ZrHf2S6 (space group No. 164), neutral Hf vacancy, periodic cell with 36 atoms; vdW-DF-cx (remark: doubtful: the moment doesn't fit the electron count, so bands are partly filled on this k-mesh); calculated electronic gap between occupied and empty levels 0.000 eV
Ga2AlSb3 (space group P3m1); DFT-PBEsol; calculated electronic gap between occupied and empty levels 0.049 eV
beta-Ge3N4 (space group P63/m), C substituting for N (site 2 of 2), 1 in 16; PBE+D3(BJ); calculated electronic gap between occupied and empty levels 0.523 eV
Mo2S3Se (space group P3m1), neutral Se vacancy, 24-atom cell; DFT (LDA); calculated electronic gap between occupied and empty levels 0.118 eV
SiC (space group No. 44), neutral C vacancy (site 2 of 3), periodic cell with 30 atoms; mBJ; calculated electronic gap between occupied and empty levels 0.000 eV
ordered Sn0.125Ge0.25Si0.625 (space group No. 160); optB88-vdW; calculated electronic gap between occupied and empty levels 0.172 eV
WMo3S6Se2 (space group P3m1), As substituting for S (site 4 of 6), 1 in 18; PBE+D3(BJ); calculated electronic gap between occupied and empty levels 0.000 eV
Al2PAs (space group P-4m2), neutral As vacancy, 32-atom cell; r²SCANh; calculated electronic gap between occupied and empty levels 0.619 eV; net spin magnetization integrated over the cell 1 μB; maximum atom-resolved spin moment 0.046 μB
ordered Ge0.9Si0.1 (space group No. 8), neutral Si interstitial, periodic cell with 30 atoms; DFT-HSE06; calculated electronic gap between occupied and empty levels 0.000 eV
MgAgAs-type SnAuSc, Mn incorporated on the Sc sublattice, 1 of 8 replaced; HSEsol (remark: doubtful: the moment doesn't fit the electron count, so bands are partly filled on this k-mesh); calculated electronic gap between occupied and empty levels 0.000 eV; net spin magnetization integrated over the cell 4.75 μB; maximum atom-resolved spin moment 4.498 μB
SnPbS2 (space group No. 2), neutral S vacancy (next to 4 Pb and 2 Sn), periodic cell with 32 atoms; HSE06@PBE; calculated electronic gap between occupied and empty levels 0.197 eV
In3P2As (space group No. 156), neutral antisite In on the P sublattice (site 2 of 2), periodic cell with 24 atoms; DFT-PBE; calculated electronic gap between occupied and empty levels 0.000 eV
MgGeN2 (space group P3m1), Sb substituting for Ge, under -0.5% of biaxial strain in the (0001) plane (on the ordered crystal's own axes), 1 in 9; DFT-PBEsol; calculated electronic gap between occupied and empty levels 0.000 eV
ordered Ge0.5Si2.5N4 (space group No. 82), neutral N interstitial, periodic cell with 28 atoms; PBE0; calculated electronic gap between occupied and empty levels 3.033 eV; net spin magnetization integrated over the cell 1 μB; maximum atom-resolved spin moment 0.205 μB
ordered Si0.5Ge0.5 (space group No. 26), neutral Si vacancy (next to 2 Ge and 2 Si), periodic cell with 24 atoms; DFT (LDA); calculated electronic gap between occupied and empty levels 0.000 eV
ReSTe (space group No. 119); DFT-PBE; calculated electronic gap between occupied and empty levels 0.085 eV
Mo2WSi6 (space group No. 21), neutral antisite W on the Mo sublattice, periodic cell with 36 atoms; rSCAN; calculated electronic gap between occupied and empty levels 0.000 eV
GaLu3O6 (space group No. 148), Pb incorporated on the Ga sublattice (site 2 of 2), 1 of 4 replaced; PBE0; calculated electronic gap between occupied and empty levels 1.796 eV; net spin magnetization integrated over the cell 1 μB; maximum atom-resolved spin moment 0.175 μB
ordered In1.5Ga0.5O3 (space group No. 146), neutral Cu at an interstitial site, periodic cell with 40 atoms; PBEsol+D3(BJ); calculated electronic gap between occupied and empty levels 0.000 eV
ordered Cd0.5Zn0.5O (space group No. 25), neutral O interstitial, biaxial ε∥ = +1%, (100) plane in the ordered lattice's basis, cell size 32 atoms; DFT-PBEsol; calculated electronic gap between occupied and empty levels 0.000 eV
AlGa2In2As5 (space group No. 8), neutral antisite In on the Ga sublattice (site 2 of 2), periodic cell with 30 atoms; DFT-PBE; calculated electronic gap between occupied and empty levels 0.000 eV
AlIn2P3 (space group No. 156), Hf incorporated on the In sublattice (site 1 of 2), 1 of 8 replaced; DFT-HSE06; calculated electronic gap between occupied and empty levels 0.000 eV
ScGe2SbSe5 (space group No. 156), Ga incorporated on the Ge sublattice (site 2 of 2), 25% Ga substitution; DFT (LDA); calculated electronic gap between occupied and empty levels 0.000 eV
ordered Sb2S1.5Te1.5, neutral S vacancy (3-fold site) in a sheet, periodic cell with 20 atoms; r²SCAN+D3(BJ); calculated electronic gap between occupied and empty levels 0.380 eV
SnSi2Ge3 (space group No. 156), Al incorporated on the Sn sublattice (site 1 of 2), 1 of 8 replaced; DFT-r2SCAN (remark: doubtful: the moment doesn't fit the electron count, so bands are partly filled on this k-mesh); calculated electronic gap between occupied and empty levels 0.000 eV
Ge11Si (space group No. 1); optB88-vdW; calculated electronic gap between occupied and empty levels 0.000 eV
InAlGaN3 (space group Pmm2), neutral In vacancy (site 2 of 2), 24-atom cell; HSE06@PBE; calculated electronic gap between occupied and empty levels 0.789 eV; net spin magnetization integrated over the cell 3 μB; maximum atom-resolved spin moment 0.250 μB
SnZnCu2Se4 (space group No. 121); DFT-PBEsol; calculated electronic gap between occupied and empty levels 0.000 eV
AlGaIn2Sb4 (space group No. 1), Ge incorporated on the Ga sublattice, 1 of 4 replaced; DFT-r2SCAN; calculated electronic gap between occupied and empty levels 0.000 eV
marcasite-type RuAs2, Mn incorporated on the Ru sublattice, 1 of 8 replaced; DFT-PBE; calculated electronic gap between occupied and empty levels 0.000 eV
GeSi3 (space group R3m), P substituting for Si (next to 3 Ge and 1 Si), under +4.5% of biaxial strain in the (0001) plane ({111} on the underlying cubic axes), 1 in 21; DFT-PBEsol; calculated electronic gap between occupied and empty levels 0.000 eV
AlIn5N6 (space group No. 156), Sn incorporated on the In sublattice (site 4 of 5), 20% Sn substitution; PBE+D3(BJ); calculated electronic gap between occupied and empty levels 0.000 eV